Simulation summary

Compound; Case; Method; Remark; log10 of the ZPE-corrected reverse rate constant in s⁻¹ at 125 °C; log10 of the ZPE-corrected reverse rate constant in s⁻¹ at 400 °C
an O vacancy near the interface of monoclinic HfO2(001) on amorphous SiO2; 6.0 Å into the amorphous SiO2 from interface 1, total charge 0, reaction: Si-Si + HCl → Si-Cl + H-Si; HSE06 + transition-state theory with a kT/h prefactor; "one path at one site in one model; not checked against measurements"; -10.4; -0.7